We ran r2SCAN on the random-alloy phase of V0.5Cr0.5B2 (P6/mmm, No. 191) and found that its formation energy per atom is -0.55 eV/atom.
When the random-alloy phase of Y0.476Mg0.524NiSb (F-43m, No. 216) is calculated with r2SCAN, the formation energy per atom is -0.66 eV/atom.
We ran r2SCAN on MgSiAsP (Cc, No. 9) and found that its formation energy per atom is -0.47 eV/atom.
We ran r2SCAN on the random-alloy phase of Cd0.625Zn0.375GeP2 (I-42d, No. 122) and found that its formation energy per atom is -0.20 eV/atom.
When a random alloy of Pb0.233Sc0.767Se (Imm2) is calculated with r2SCAN+rVV10 (remark: The cell didn't keep the structure that is given, since its atoms moved up to 3.8 Å from their sites and it was strained by 18%, so its values are those of a distorted form), the formation energy per atom is -1.56 eV/atom.
We ran r2SCAN+U+rVV10 on Ti2IBrCl2 (Pmn21, No. 31) and found that its formation energy per atom is -1.54 eV/atom.
We ran r2SCAN on the random-alloy phase of Fe0.25Ni0.75Si (P213, No. 198) and found that its formation energy per atom is -0.39 eV/atom.
When TlPbI2Cl (Cmcm, No. 63) is calculated with r2SCAN+rVV10, the formation energy per atom is -0.94 eV/atom.